Simulation summary

## an O vacancy holding one H in amorphous In-Zn oxide (In:Zn = 1:3), mean over sites
r²SCAN results
remark: a learned potential made the glass; not checked against measurements; the RPA puts such levels lower in energy; some of its traps are shallow in r2SCAN, and may ionise in a larger cell
(+1/−1) charge transition level below the CBM: -1.21 eV
position of the +1/-1 charge-state transition below the conduction band bottom, once each charge state has taken any downhill hop: -1.26 eV

## F/Ir(111) with 11.8 F atoms nm⁻² adsorbed on the originally clean surface, removal of one surface atom as IrF4(g), 0.76 nm² cell
RPBE//r2SCAN+rVV10 results
remark: not checked against measurements; an upper bound
E_removal (easiest site found, any ligands from the surface): 2.22 eV

## the reaction CH2C(C)CH2* + O* → CH2C(C)CH* + OH* on Mo(111)
rev-vdW-DF2 results
remark: not checked against measurements
reaction energy for separately adsorbed reactants and products: 0.22 eV

## gaseous BH2(NCO), name: (isocyanato)borane
ωB97X-D3(BJ) results
Hirshfeld charge q(B): 0.23 e
Hirshfeld partial charge on each hydrogen atom: -0.05 e
Hirshfeld charge on the isocyanato ligand: -0.13 e

## gas-phase reaction Zr(vinyl)Cl3 → ZrHCl3 + C2H2
ωB97M(2)//PBE0-D3(BJ) results
remark: not checked against measurements
heat of reaction at 298 K (ΔH, negative if exothermic): 195.0 kJ/mol

## HNMe2 adsorbed on α-cristobalite SiO2(101) with 4.9 single silanols per nm², coverage 0.61 per nm², intact
r2SCAN+rVV10 results
shortest hydrogen bond donated by surface O-H groups, H···N distance: 1.49 angstrom
largest-magnitude change in C-N bond length on adsorption (signed): 0.012 angstrom

## orthorhombic ScRhSi₂ (space group #62), r2SCAN structure, axes b < a < c
HSE06 results
areal ballistic conductance for transport normal to the (001) plane: 0.0855 ×10¹⁵ S/m²
areal ballistic conductance for transport normal to the (100) plane: 0.169 ×10¹⁵ S/m²
areal ballistic conductance for transport normal to the (010) plane: 0.262 ×10¹⁵ S/m²
areal ballistic conductance for transport normal to the (110) plane: 0.246 ×10¹⁵ S/m²
areal ballistic conductance for transport normal to the (101) plane: 0.152 ×10¹⁵ S/m²
areal ballistic conductance for transport normal to the (011) plane: 0.243 ×10¹⁵ S/m²

## gaseous HfMe4, name: tetramethylhafnium
ωB97M-V without VV10//ωB97X-D3(BJ) results
total dipole moment: 0.01 D